Simulation summary

* CsEu2I5 (P2_1/c): r2SCAN+rVV10 elastic constant (C11) 37.2 GPa, elastic constant (C12) 16.3 GPa, elastic constant (C13) 14.2 GPa, elastic constant (C22) 32.1 GPa, elastic constant (C23) 13.3 GPa, elastic constant (C33) 31.0 GPa
* BiAlO3 (R3m): r2SCAN shifted to the HSE06 gap onset of direct absorption at 1 per μm 4.16 eV, calculated onset above band gap 0.12 eV, onset of direct absorption at 10 per μm 4.63 eV, direct absorption at 589 nm 0.00 per μm, efficiency of an ideal solar cell 0.5 μm thick by direct absorption 0.0 %
* La2Ni (P-62m): DFT (r2SCAN) width of hyperbolic range 0.00 eV, mean interband ε2 from 800 to 2500 nm 41
* Rb3Sc2PuS6 (C2/m): r2SCAN+rVV10 mean electron mass 8.20 electron masses
* Rb3CePu3S8 (R-3m): r2SCAN+rVV10 states at the Fermi level 0.88 per eV per atom
* Ca2PtGa (R3m): r2SCAN+rVV10 resistivity times mean free path along worst axis 17.8 ×10⁻¹⁶ Ω m²
* LaIrPd (Imma): DFT (r2SCAN) energy of formation -0.76 eV per atom
* Tm2Au2Sn (P42/mnm): DFT (r2SCAN) field gradient Vzz (Sn) 4.54 ×10²¹ V/m², field gradient's asymmetry (Sn) 0.00
* MgAgGa2 (P4/mmm): DFT (r2SCAN) elastic constant (C11) 108 GPa, elastic constant (C12) 50.5 GPa, elastic constant (C13) 47.0 GPa, elastic constant (C33) 125 GPa, elastic constant (C44) 6.4 GPa, elastic constant (C66) 25.4 GPa
* Na2BeBr4 (Pnma): r2SCAN+rVV10 energy above hull 0.0 meV/atom, cohesive energy 3.24 eV/atom, density 3.28 g/cm³
* Ba2EuReO6 (Fm-3m): hybrid DFT (HSE06) calculated band gap 0.23 eV
* Na2MnPuS4 (P2/m): DFT (r2SCAN) energy of formation -1.52 eV per atom
* LaMnAs2 (P4/nmm): DFT (r2SCAN) volume 22.1 Å³ per atom
* TiTa5Pt2 (P-4m2): DFT (r2SCAN) volume 17.0 Å³ per atom
* Cs2RbHoCl6 (P2_1/c): r2SCAN+rVV10 energy of formation -2.54 eV per atom
* KPuCl6 (C2/m): r2SCAN+rVV10 shifted to the HSE06 gap calculated onset above band gap 0.01 eV, onset of direct absorption at 10 per μm 2.40 eV, direct absorption at 589 nm 2.9 per μm, efficiency of an ideal solar cell 0.5 μm thick by direct absorption 26.1 %